First-principles data

| formula | symmetry | system | method | result |
|---|---|---|---|---|
| TlPbI3 | Cmcm | - | r2SCAN+rVV10 | formation energy -0.73 eV per atom |
| SnAg2Li | P4/mmm | - | r²SCAN | magnetic moment 0.00 μB per atom |
| Be4TcC3 | R-3m | - | r²SCAN | volume 7.6 Å³ per atom |
| NaGeI3 | R3c | - | r2SCAN+rVV10 | bulk modulus 15 GPa |
| ErSCl | Pmmn | - | r2SCAN, of the electrons alone, at long wavelengths | birefringence 0.326; refractive index 2.053 |
| Sn2Li2Na | P4/mbm | - | r²SCAN | calculated band gap 0.00 eV |
| Mg5Ca7Te4O24 | P1 | - | r²SCAN | electronic permittivity 3.44; lowest optical vibration at Γ 84 cm⁻¹; highest vibration at Γ, with the longitudinal shift 777 cm⁻¹; mean frequency of the polar vibrations 161 cm⁻¹ |
| Li5SbO5 | C2/m | - | HSE | calculated least direct gap 5.42 eV; density 3.71 g/cm³; energy above competing phases -21 meV/atom |
| cubic perovskite MgKH3 | - | temperature: 300, carriers: holes, doping: 19 | r2SCAN's bands with HSE06's correction to the gap (without spin-orbit coupling) | calculated band gap of the bands used 3.56 eV |
| CuTh2 | I4/mcm | - | PBEsol with the coupling to phonons | Sommerfeld coefficient γ 14.59 mJ/(mol K²) |
| Nb2SrO6 | P21/c | - | r²SCAN | electronic permittivity 4.72; lowest optical vibration at Γ 81 cm⁻¹; highest vibration at Γ, with the longitudinal shift 889 cm⁻¹; mean frequency of the polar vibrations 163 cm⁻¹ |
| Nb4Pb3O13 | R3m | - | r²SCAN | formation energy -2.48 eV per atom |